Formula  Space group  System  Method  Cell volume per atom [Å³ per atom]
Ti4PAsBiSb  P2/m, no. 10  -  DFT-r2SCAN  19
SnGeSi4  P3m1  -1.6% uniaxial strain along [0001]  DFT (LDA)  22
W3Al2Ta  P4/mmm, no. 123  -  DFT (LDA)  15
InMg3Ni2Rh2  Fmmm, no. 69  +3% isotropic strain within the (100) plane  PET-MAD-S 1.6 (machine-learned potential)  15